r2SCAN meta-GGA run on lutetium zirconium nitride (Lu3ZrN4) (Pm-3m) finished: shear modulus = 165 GPa, Young's modulus = 392 GPa
r2SCAN+D4 run on zirconium iodide (ZrI2) (P63/mmc) finished: calculated least direct gap = 1.29 eV [measured: ZrI2 (α (β-MoTe2 type), P21/m): band gap 0.1 eV (approximate, electrical)]
r2SCAN+D4 run on platinum silver hydride (PtAg2H2) (Cmcm) finished: net magnetic moment = 0.00 μB per atom
DFT (PBEsol) run on InBi intermetallic (P4/mmm) finished: bulk modulus = 48 GPa
r2SCAN meta-GGA run on BF7S (110) surface (I-42m) finished: ionization potential = 9.38 eV
r2SCAN meta-GGA run on hafnium zirconium oxide (Hf3ZrO) (Cm) finished: shear modulus = 64 GPa, Young's modulus = 166 GPa
r2SCAN meta-GGA run on C4LiNb5O2 (P-3m1) finished: shear modulus = 122 GPa, Young's modulus = 306 GPa
r2SCAN meta-GGA run on DyZnGa intermetallic (P63/mmc) finished: density = 8.30 g/cm³, energy above competing phases = 42 meV/atom, states at Fermi level = 0.60 per eV per atom
r2SCAN+rVV10 run on bismuth niobium telluride (Bi2Nb3Te5) (R3m) finished: net magnetic moment = 0.00 μB per atom
r2SCAN+rVV10 run on KLi2Mg2NaS8Si2 (P-4) finished: formation energy = -1.34 eV per atom
r2SCAN meta-GGA run on B2NiO6Zn (10-14) surface (R-3), non-spin-polarized finished: surface energy = 1.00 J/m²
Boltzmann equation in PET-MAD, on a structure that the potential relaxed and DFT didn't run on calcium tin oxide (Ca2SnO4) (P-62m), temperature: 300 finished: mean lattice thermal conductivity at 300 K by the Boltzmann equation in a learned potential = 3.99 W/(m K), lattice thermal conductivity in its best direction at 300 K by the Boltzmann equation in a learned potential = 7.30 W/(m K), lattice thermal conductivity in its worst direction at 300 K by the Boltzmann equation in a learned potential = 2.33 W/(m K), ratio of the best direction's lattice thermal conductivity to the worst's at 300 K by the Boltzmann equation in a learned potential = 3.14, mean lattice thermal conductivity with one isotope of each element at 300 K by the Boltzmann equation in a learned potential = 4.02 W/(m K), mean width of the phonons, as a share of their frequency, at 300 K by the Boltzmann equation in a learned potential = 3.04 %
r2SCAN, for the best-conducting or the mean polarisation run on lithium calcium scandium oxide (Li2Ca6Sc4O11) (P-3m1) finished: energy of the lowest plasmon for the best-conducting or the mean polarisation = 1.99 eV
r2SCAN meta-GGA run on nickel germanide (NiGe2) (Pnnm) finished: net magnetic moment = 0.00 μB per atom
r2SCAN meta-GGA run on SrTi2O5 (Pmmn) finished: formation energy = -3.39 eV per atom
r2SCAN meta-GGA run on K5Na2LiSi8 (P21), elements: K and Na finished: energy of the cheapest swap of K and Na = 0.02 eV
phonons alone in r2SCAN, at 300 K run on indium hafnium oxide (In7HfO12) (R-3) finished: mean free path of electrons at 300 K in r2SCAN = 26.6 nm
r2SCAN+D4 run on aluminum bromide (AlBr) (Cmcm) finished: formation energy = -0.58 eV per atom
r2SCAN meta-GGA run on LuO4P (P6222) finished: electronic permittivity = 2.81, lowest optical vibration at Γ = 41 cm⁻¹, highest vibration at Γ, with the longitudinal shift = 1185 cm⁻¹
HSE06 hybrid DFT run on O4SbTa (P21/c) finished: formation energy = -2.23 eV per atom
r2SCAN+rVV10 run on TiRuSi2Se6 (R3) finished: density = 5.18 g/cm³, energy above competing phases = 119 meV/atom, cohesive energy = 4.38 eV/atom
HSE06 hybrid DFT run on potassium terbium silver selenide (KTb2AgSe4) (Cmcm) (remark: 4f levels left out) finished: calculated least direct gap = 2.09 eV, calculated band gap with spin-orbit coupling = 1.83 eV
r2SCAN meta-GGA run on ordered Mg0.25Zn0.75O (Pm-3m) (remark: without LO-TO splitting) finished: highest zone-center phonon frequency = 492 cm⁻¹
r2SCAN meta-GGA run on Ba2WO5 (Cmc21), (011) surface finished: surface energy = 0.49 J/m²
AMSET without the carriers' screening of phonons (r2SCAN's bands fitted to HSE06's, with spin-orbit coupling) run on cesium sodium gallium antimonide (CsNaGa2Sb8) (Pmn21), temperature: 600, bands: hse06, carriers: electrons, doping: 19 finished: rate at which polar phonons scatter electrons in the pure crystal at 600 K = 91.0 per ps, Seebeck coefficient with 10¹⁹ electrons per cm³ at 600 K by AMSET = -311 μV/K
r2SCAN meta-GGA run on Na3CaAg8 intermetallic (R3m) finished: bulk modulus = 56 GPa
r2SCAN+rVV10 run on Cl5CsI2 (P-1) finished: change of the mean refractive index with pressure = 99.60 10⁻³ per GPa, largest acousto-optic figure of merit for longitudinal sound = 449.87 10⁻¹⁵ s³/kg, largest Brillouin figure n⁷p²/ρv = 3301.4 10⁻⁹ m² s/kg
r2SCAN meta-GGA run on Mg2PtGa intermetallic (F-43m) finished: net magnetic moment = 0.00 μB per atom
r2SCAN+rVV10 run on WMoTe2S2 (Pmc21), (001) surface (remark: may be polar) finished: surface energy = 0.28 J/m²
strained cells' levels (r2SCAN, without spin-orbit coupling) run on Bi8Co9CuSn2Zr10 (P-4), temperature: 900, bands: hse06, carriers: electrons, doping: 19 finished: electrons' deformation potential = 0.6 eV
r2SCAN+rVV10 run on Br2ClI3NbTl (112) surface (P1) finished: surface energy = 0.15 J/m²
r2SCAN+rVV10 run on thallium indium gallium telluride (Tl2InGaTe4) (P42/mcm) finished: volume = 31.7 Å³ per atom